compound & case & theory & remark & E$_{t}$ − E$_{v}$ (+1/0), a-SiO$_{2}$ [eV] & (+1/0) charge transition level below the CBM of amorphous SiO$_{2}$ [eV] \\
\hline
interstitial O near the SiO$_{2}$/GaN(1$\bar{1}$00) interface & in amorphous SiO$_{2}$, 0.7 Å from interface 1, coordinated by 2 Ga and 1 Si in charge state +2 and by 1 Ga and 1 Si in charge state -2 & HSE06 & one site in one model; includes a wider rearrangement of the stack; the defect moves or rebonds away from this site; this method missed its lab check & 1.94 & 5.54 \\
single Si vacancy in the near-interface region of SiO$_{2}$ on (111)-oriented Si & 8.0 Å on the Si side of interface 1, site bonded to 4 Si atoms & HSE06 & one site in one model; one charge is only metastable; this method missed its lab check & 3.49 & 3.98 \\